formula	symmetry	functional	remark	GaBN₂–GaBAs₂ mixing energy (P3m1 endmembers as reference) [meV per atom]
monoclinic Ga₃B₃As₂N₄	#8	DFT-LDA	doubtful: it includes the strain energy of another functional's geometry	238.5
monoclinic GaBAsN	#8	DFT-LDA	doubtful: it includes the strain energy of another functional's geometry	38.28